Q: What does PBEsol give for CdZnF4 (Cmmm) (-1% uniaxial strain along [100])?
A: The longest distance from F to its first shell of neighbours is 2.229 Å and the mean transverse strain is 0.300 %.

Task: estimate the r2SCAN result for chromium(II) fluoride (P21/c, monoclinic) (+0.75% axial strain in the [100] direction).
Answer: longest distance from F to its first shell of neighbours 1.997 Å and mean transverse strain -0.273 %